DFT results

Cr₃InO₄Cl₄ (Pmm2, No. 25)
functional: r²SCANh
net magnetization: 0.75 μB per atom

α-iron (111) surface, 8.9 Å thick film
functional: DFT (PBEsol)
net magnetization: 2.30 μB per atom

cobalt aluminide, thin (100)-oriented layer, about 8 Å thick, orientation given in the ordered crystal's axes, with germanium in place of the outermost aluminum
functional: r2SCAN meta-GGA
net magnetization: 0.72 μB per atom

Cu3Au-type InNi₃ (111) surface, 8.6 Å thick film
functional: RPBE
net magnetization: 0.23 μB per atom

Bi₂MnSe₂Te₂ (R3̄m, No. 166), nanosheet, layer count 2
functional: DFT (PBE)
net magnetization: 0.71 μB per atom

CoFe3 (P4/mmm)
functional: PW91
net magnetization: 2.33 μB per atom
lab value: CoFe3 (phase not stated): saturation moment per atom 2.5 μB (approximate peak value of Fe-Co alloys near this composition)

Cu₂Ni, thin (010)-oriented layer, ~11 Å thick, outermost Cu replaced by Ag
functional: DFT (PBEsol)
remark: doubtful
net magnetization: 0.04 μB per atom

IrBaSrO₄ (I4mm, No. 107)
functional: DFT (PBEsol)
remark: doubtful
net magnetization: 0.04 μB per atom

NiCo₃YB (P6/mmm, No. 191)
functional: DFT (PBEsol)
remark: doubtful
net magnetization: 0.00 μB per atom
lab value: saturation moment per atom 0.283 μB

Co₉Nb₂Ti (Cmmm, No. 65)
functional: DFT (PBEsol)
net magnetization: 0.00 μB per atom

B2 FeCo (110) surface (Pm3̄m, No. 221), 4.0 Å thick film
functional: DFT (PBE)
net magnetization: 2.27 μB per atom

BaCo2As2 (I4/mmm), (101) surface, 7.3 Å film
functional: DFT (PBEsol)
remark: doubtful
net magnetization: 0.00 μB per atom

L12 Fe₃Pt (111) surface (Pm3̄m, No. 221), 8.6 Å thick film
functional: DFT (PBEsol)
net magnetization: 2.22 μB per atom

Cr₃NbC₄ (C2/m, No. 12)
functional: DFT (PBE)
net magnetization: 0.54 μB per atom

Fe2PtNi9 (P-3m1), (0001) surface, 18.6 Å film
functional: r2SCAN meta-GGA
net magnetization: 1.12 μB per atom

NiCoFe₂ (Cm, No. 8)
functional: DFT (PBE)
net magnetization: 1.86 μB per atom